DFT results

Formula & Symmetry & System & Method & Result \\
\hline
Ni$_4$Pd$_5$Co$_4$ & I4/m, no. 87 & - & EAM (force field) & bulk modulus 166 GPa \\
Ba2AuSb & P4/mmm & neutral Au vacancy, 32-atom cell, from the pure elements & PBEsol & defect formation energy 0.58 eV \\
SnGe4Si9 & R3m & neutral Si-on-Ge antisite (next to 1 Si and 3 Sn), 42-atom cell & PBEsol & density of states within about 0.4 eV of the Fermi level 0.093 states/eV per atom \\
SbAs$_3$Se$_6$ & Pmc2$_1$, no. 26 & - & PET-OMat-S+D3(BJ) (machine-learned potential) & volume 24.5 Å³/atom \\